We ran HSE06 ΔSCF on r2SCAN geometries on an O atom (neighbours Ga at 1.84 Å (which has 3 O), In at 2.14 Å (5 O), In at 2.17 Å (5 O); 2.83 Å from the defect) at interstitial H (charge -1; as H on metal; nearest metals Ga at 1.6 Å, Zn at 2.1 Å, Ga at 3.2 Å, Zn at 3.4 Å and In at 3.7 Å) in low-density amorphous structure of InGaZnO$_{4}$ at 4.75 grams per cubic centimetre (remark: not checked against measurements; a learned potential made the glass; usually not the lowest form at this charge; without the cell's charged background, about 0.2 eV higher per unit of positive charge) and found that its O 1s BE shift vs. mean O BE of the defect-free film is -0.91 eV.